Calculated properties

According to r2SCAN+rVV10//rev-vdW-DF2, decomposition of surface-bound CH₃CH(CH₃)CH₃ to CH₃C(CH₃)CH₃* and H* on Ru/Si-terminated CsCl-type RuSi (110) (remark: the same calculation in rev-vdW-DF2 missed its lab check) has an E_TS − E_IS, with the adsorbed reactant as initial state of 1.33 eV and a transition-state energy relative to the gas-phase reactant of 0.76 eV.